Calculations on Hg₃Sb₄Sr₃ (I4̄3d, cubic) with r2SCAN meta-GGA yield a volume of 29.8 Å³ per atom.
Calculations on AsCd₂Ge₂P₃ (P222₁, orthorhombic) with r2SCAN meta-GGA yield a volume of 23.1 Å³ per atom.
Calculations on GeO₅Sb₂ (Cmc2₁, orthorhombic) with PBE0 yield a volume of 14.7 Å³ per atom.
Calculations on Bi₅Ir₆S₂ (R3̄m, rhombohedral) with r2SCAN meta-GGA yield a volume of 21.6 Å³ per atom.
With B3LYP, we obtain for NaO₁₆ScTi₇ (Pmm2, orthorhombic) a volume of 14.7 Å³ per atom.
Calculations on PrBO3 (P21/m) with HSE06 hybrid DFT yield a volume of 12.5 Å³ per atom.
With r2SCAN meta-GGA, we obtain for CaH₆O₆Sn₂ (R3̄, rhombohedral) a volume of 12.9 Å³ per atom.
Calculations on As₂Hg (P6₃/mmc, hexagonal) with optB86b-vdW yield a volume of 26.3 Å³ per atom.
Calculations on Hf₂O₆Sn (P4₂/mnm, tetragonal) with HSE06 hybrid DFT yield a volume of 12.4 Å³ per atom.
With r2SCAN meta-GGA, we obtain for Co₃Sb₁₂TlZn (R3̄, rhombohedral) a volume of 23.6 Å³ per atom.
With r2SCAN meta-GGA, we obtain for ScTiN2 (R-3m) a volume of 10.3 Å³ per atom.
Calculations on SSn₂Te (Pmn2₁, orthorhombic) with HSE06 hybrid DFT yield a volume of 29.4 Å³ per atom.
Calculations on B₆Na₂Zn (P4/mmm, tetragonal) with r2SCAN meta-GGA yield a volume of 12.9 Å³ per atom.
Calculations on MgZn2-type CaCd₂ with r2SCAN meta-GGA yield a volume of 24.9 Å³ per atom.
With r2SCAN meta-GGA, we obtain for CsNb₂O₆ (Fd3̄m, cubic) a volume of 16.3 Å³ per atom.
With GGA-PBEsol, we obtain for AsKLiNa (R3m, rhombohedral) a volume of 25.8 Å³ per atom.